Calculated properties

Within r²SCAN, Mg4CuZn intermetallic in I422 is found to have a resistivity from phonons at 300 K (in the basal plane) of 5.396 μΩ cm, a resistivity from phonons at 300 K (along c) of 5.958 μΩ cm, an electron-phonon coupling constant λ of 0.244 and an electrons' mean free path at 300 K of 22.35 nm.
Within r²SCAN, the cadmium tin telluride CdSnTe2 in R-3m (at the lattice parameters of MgSnTe2) is found to have a resistivity from phonons at 300 K (in the basal plane) of 110.9 μΩ cm, a resistivity from phonons at 300 K (along c) of 102.0 μΩ cm, an electron-phonon coupling constant λ of 0.623 and an electrons' mean free path at 300 K of 5.272 nm.
Within r²SCAN, the titanium telluride Ti2Te in I4/mmm is found to have a resistivity from phonons at 300 K (in the basal plane) of 23.08 μΩ cm, a resistivity from phonons at 300 K (along c) of 17.84 μΩ cm, an electron-phonon coupling constant λ of 0.342 and an electrons' mean free path at 300 K of 5.923 nm.
Within PBEsol, IrAl intermetallic in P3m1 (at the lattice parameters of NiAl) is found to have a resistivity from phonons at 300 K (in the basal plane) of 11.50 μΩ cm, a resistivity from phonons at 300 K (along c) of 24.07 μΩ cm, an electron-phonon coupling constant λ of 0.367 and an electrons' mean free path at 300 K of 7.436 nm.
Within PBEsol, Al2Sc6CN in Fm-3m (+1.2% [111] uniaxial strain) is found to have a resistivity from phonons at 300 K (in the basal plane) of 22.32 μΩ cm, a resistivity from phonons at 300 K (along c) of 22.30 μΩ cm, an electron-phonon coupling constant λ of 0.105 and an electrons' mean free path at 300 K of 14.19 nm.
Within PBEsol, the titanium nickel carbide TiNiC in P-62m (remark: doubtful) is found to have a resistivity from phonons at 300 K (in the basal plane) of 133.3 μΩ cm, a resistivity from phonons at 300 K (along c) of 62.03 μΩ cm, an electron-phonon coupling constant λ of 0.443 and an electrons' mean free path at 300 K of 5.518 nm.
Within PBEsol, LaTiPt2Al in I-4m2 (on the lattice of SrTiPt2Al) is found to have a resistivity from phonons at 300 K (in the basal plane) of 59.48 μΩ cm, a resistivity from phonons at 300 K (along c) of 242.7 μΩ cm, an electron-phonon coupling constant λ of 0.552 and an electrons' mean free path at 300 K of 2.288 nm.
Within r²SCAN, the yttrium zirconium nitride YZr2N3 in P-3m1 is found to have a resistivity from phonons at 300 K (in the basal plane) of 18.41 μΩ cm, a resistivity from phonons at 300 K (along c) of 21.44 μΩ cm, an electron-phonon coupling constant λ of 0.628 and an electrons' mean free path at 300 K of 6.384 nm.
Within PBEsol, the lithium cobalt phosphide LiCo6P4 in P-6m2 is found to have a resistivity from phonons at 300 K (in the basal plane) of 47.32 μΩ cm, a resistivity from phonons at 300 K (along c) of 55.17 μΩ cm, an electron-phonon coupling constant λ of 0.297 and an electrons' mean free path at 300 K of 3.886 nm.
Ti5TaAu2 in P-4m2 was studied in r²SCAN, where its resistivity from phonons at 300 K (in the basal plane) equals 28.97 μΩ cm, its resistivity from phonons at 300 K (along c) equals 47.26 μΩ cm, its electron-phonon coupling constant λ equals 0.290 and its electrons' mean free path at 300 K equals 5.274 nm.
Within r²SCAN, Ti2Cu2InGa intermetallic in P-6m2 (at the lattice parameters of Ti2Pd2InGa) is found to have a resistivity from phonons at 300 K (in the basal plane) of 145.0 μΩ cm, a resistivity from phonons at 300 K (along c) of 20.84 μΩ cm, an electron-phonon coupling constant λ of 0.651 and an electrons' mean free path at 300 K of 2.383 nm.
Within r²SCAN, RhNiAl2 intermetallic in P4/mmm is found to have a resistivity from phonons at 300 K (in the basal plane) of 8.649 μΩ cm, a resistivity from phonons at 300 K (along c) of 10.33 μΩ cm, an electron-phonon coupling constant λ of 0.251 and an electrons' mean free path at 300 K of 18.33 nm.
Within r²SCAN, ordered Ta0.25Nb0.75 in P4/nmm is found to have a resistivity from phonons at 300 K (in the basal plane) of 21.58 μΩ cm, a resistivity from phonons at 300 K (along c) of 23.71 μΩ cm, an electron-phonon coupling constant λ of 1.385 and an electrons' mean free path at 300 K of 2.269 nm.
YZrNi4Al2 intermetallic in P-6m2 was studied in r²SCAN, where its resistivity from phonons at 300 K (in the basal plane) equals 20.50 μΩ cm, its resistivity from phonons at 300 K (along c) equals 51.63 μΩ cm, its electron-phonon coupling constant λ equals 0.384 and its electrons' mean free path at 300 K equals 5.016 nm.
the scandium carbide Sc3C in R-3c was studied in r²SCAN (remark: doubtful), where its resistivity from phonons at 300 K (in the basal plane) equals 354.4 μΩ cm, its resistivity from phonons at 300 K (along c) equals 262.0 μΩ cm, its electron-phonon coupling constant λ equals 0.719 and its electrons' mean free path at 300 K equals 0.820 nm.
Within r²SCAN, Rh5Cu intermetallic in P4/mmm is found to have a resistivity from phonons at 300 K (in the basal plane) of 8.686 μΩ cm, a resistivity from phonons at 300 K (along c) of 10.56 μΩ cm, an electron-phonon coupling constant λ of 0.381 and an electrons' mean free path at 300 K of 5.645 nm.
Within r²SCAN, the tantalum niobium molybdenum carbide TaNbMo2C3 in R3m is found to have a resistivity from phonons at 300 K (in the basal plane) of 52.52 μΩ cm, a resistivity from phonons at 300 K (along c) of 103.8 μΩ cm, an electron-phonon coupling constant λ of 1.066 and an electrons' mean free path at 300 K of 1.987 nm.
Ta2SiB in P6_3/mmc was studied in r²SCAN, where its resistivity from phonons at 300 K (in the basal plane) equals 32.27 μΩ cm, its resistivity from phonons at 300 K (along c) equals 8.585 μΩ cm, its electron-phonon coupling constant λ equals 0.368 and its electrons' mean free path at 300 K equals 8.040 nm.
the tantalum molybdenum indium carbide TaMoInC in P-6m2 was studied in r²SCAN, where its resistivity from phonons at 300 K (in the basal plane) equals 28.02 μΩ cm, its resistivity from phonons at 300 K (along c) equals 193.9 μΩ cm, its electron-phonon coupling constant λ equals 0.615 and its electrons' mean free path at 300 K equals 3.802 nm.
TiVZn4 intermetallic in P4/mmm was studied in r²SCAN, where its resistivity from phonons at 300 K (in the basal plane) equals 13.60 μΩ cm, its resistivity from phonons at 300 K (along c) equals 23.55 μΩ cm, its electron-phonon coupling constant λ equals 0.319 and its electrons' mean free path at 300 K equals 8.132 nm.
the zirconium hafnium niobium nitride ZrHfNb2N4 in P3m1 was studied in r²SCAN, where its resistivity from phonons at 300 K (in the basal plane) equals 76.48 μΩ cm, its resistivity from phonons at 300 K (along c) equals 58.64 μΩ cm, its electron-phonon coupling constant λ equals 0.388 and its electrons' mean free path at 300 K equals 4.352 nm.
Within PBEsol, Ba2Zn2GeSn in P-6m2 (remark: doubtful) is found to have a resistivity from phonons at 300 K (in the basal plane) of 48.52 μΩ cm, a resistivity from phonons at 300 K (along c) of 186.3 μΩ cm, an electron-phonon coupling constant λ of 0.226 and an electrons' mean free path at 300 K of 8.337 nm.
Within r²SCAN, Ca2AgAl7 intermetallic in P4mm is found to have a resistivity from phonons at 300 K (in the basal plane) of 9.996 μΩ cm, a resistivity from phonons at 300 K (along c) of 149.7 μΩ cm, an electron-phonon coupling constant λ of 0.227 and an electrons' mean free path at 300 K of 17.30 nm.
Within PBEsol, Ta5Ru intermetallic in P4/mmm is found to have a resistivity from phonons at 300 K (in the basal plane) of 10.11 μΩ cm, a resistivity from phonons at 300 K (along c) of 25.85 μΩ cm, an electron-phonon coupling constant λ of 0.438 and an electrons' mean free path at 300 K of 7.419 nm.
Y3RuAu2 intermetallic in P4/mmm was studied in r²SCAN, where its resistivity from phonons at 300 K (in the basal plane) equals 19.00 μΩ cm, its resistivity from phonons at 300 K (along c) equals 15.64 μΩ cm, its electron-phonon coupling constant λ equals 0.354 and its electrons' mean free path at 300 K equals 7.625 nm.
Within r²SCAN, SrRhGa6 intermetallic in P4/mmm is found to have a resistivity from phonons at 300 K (in the basal plane) of 17.38 μΩ cm, a resistivity from phonons at 300 K (along c) of 38.26 μΩ cm, an electron-phonon coupling constant λ of 0.521 and an electrons' mean free path at 300 K of 7.338 nm.
Within r²SCAN, SrCoGa intermetallic in P4/nmm (remark: doubtful) is found to have a resistivity from phonons at 300 K (in the basal plane) of 66.90 μΩ cm, a resistivity from phonons at 300 K (along c) of 31.36 μΩ cm, an electron-phonon coupling constant λ of 0.100 and an electrons' mean free path at 300 K of 12.47 nm.
AgCu4Al3 intermetallic in P3m1 was studied in r²SCAN, where its resistivity from phonons at 300 K (in the basal plane) equals 13.52 μΩ cm, its resistivity from phonons at 300 K (along c) equals 8.769 μΩ cm, its electron-phonon coupling constant λ equals 0.332 and its electrons' mean free path at 300 K equals 14.01 nm.
Within r²SCAN, Ni2CuIn intermetallic in P4/mmm is found to have a resistivity from phonons at 300 K (in the basal plane) of 10.47 μΩ cm, a resistivity from phonons at 300 K (along c) of 5.090 μΩ cm, an electron-phonon coupling constant λ of 0.124 and an electrons' mean free path at 300 K of 20.98 nm.
Ga2NAs in P3m1 (+1% (0001) biaxial strain) was studied in PBEsol, where its resistivity from phonons at 300 K (in the basal plane) equals 38.80 μΩ cm, its resistivity from phonons at 300 K (along c) equals 71.61 μΩ cm, its electron-phonon coupling constant λ equals 0.269 and its electrons' mean free path at 300 K equals 11.51 nm.
Ti4Mo in R-3m was studied in r²SCAN, where its resistivity from phonons at 300 K (in the basal plane) equals 52.06 μΩ cm, its resistivity from phonons at 300 K (along c) equals 45.64 μΩ cm, its electron-phonon coupling constant λ equals 0.560 and its electrons' mean free path at 300 K equals 3.365 nm. Measurements on Ti0.8Mo0.2 (alloy, Im-3m) find a resistivity of 118 μΩ cm (298 K).
Within PBEsol, MoMgZn2 intermetallic in P4/mmm (at the lattice parameters of MoAgZn2) is found to have a resistivity from phonons at 300 K (in the basal plane) of 17.11 μΩ cm, a resistivity from phonons at 300 K (along c) of 26.34 μΩ cm, an electron-phonon coupling constant λ of 0.614 and an electrons' mean free path at 300 K of 5.603 nm.